Computed values

When a Ga atom (with a share of the trapped electrons; neighbours O at 1.91, 1.95 and 1.97 Å; nearest metal Ga at 2.50 Å; 1.67 Å from the defect) at an O vacancy holding one H (charge -1; as H on metal; the missing O was bonded to 3 Ga; nearest metals Ga at 1.7 Å, Ga at 1.9 Å, Ga at 2.1 Å, Ga at 3.1 Å and Ga at 3.3 Å) in Ga₂O₃ in the amorphous phase is calculated with HSE06 ΔSCF on r²SCAN geometries (remark: not checked against measurements; a learned potential made the glass; metals trap two of the electrons; includes a lasting rearrangement of the glass; without the cell's charged background, about 0.2 eV higher per unit of positive charge), the Ga 2p core-level shift (CLS) from the mean Ga binding energy in the pristine film is -0.13 eV.
We ran HSE06 ΔSCF on a Ga atom (bonded to 2 N at 1.87 to 1.91 Å, 1 O at 1.93 Å and 1 F at 2.08 Å; bonded to the added F; 0.7 Å into the GaN from the interface at the Ga face (0001) of GaN) at an N vacancy with added F (charge +2; 1.4 Å into the GaN from the interface at the Ga face (0001) of GaN) in a stack of polar-oriented GaN with SiO₂ overlayers (remark: atoms' shifts narrowly missed their lab check; one small model of the interface) and found that its Ga 2p core-level shift relative to the same atom in the defect-free structure is 1.62 eV.
We ran PBEsol ΔSCF on HSE06 geometries on a Ga atom (bonded to 3 N at 1.96 to 2.00 Å; 1.9 Å from the defect's centre; 0.9 Å into the Al0.25Ga0.75N from the interface at the N face (000-1) of GaN) at an N vacancy (charge 0; spin moment 1 μB; 1.6 Å into the Al0.25Ga0.75N from the interface at the N face (000-1) of GaN) in a stack of pseudomorphic Al0.25Ga0.75N on GaN(0001) (remark: atoms' shifts narrowly missed their lab check; one small model of the interface; the alloy is an ordered stand-in; the mean of any spin-split line) and found that its Ga 2p core-level shift relative to the same atom in the defect-free structure is -0.30 eV.
When a Ga atom (with a share of the trapped electrons; neighbours O at 1.88, 1.93 and 2.01 Å; nearest metal Zn at 2.54 Å; 1.52 Å from the defect) at an O vacancy (charge 0; the missing O was bonded to 1 In, 2 Ga and 1 Zn; nearest metals Ga at 1.5 Å, Zn at 1.8 Å, In at 2.3 Å, Ga at 2.8 Å and Zn at 3.1 Å) in amorphous multicomponent oxide with In, Ga and Zn cations in a mole ratio of 1:4:1 is calculated with LAK ΔSCF on r²SCAN geometries (remark: not checked against measurements; a learned potential made the glass), the Ga 2p core-level shift (CLS) from the mean Ga binding energy in the pristine film is -0.50 eV.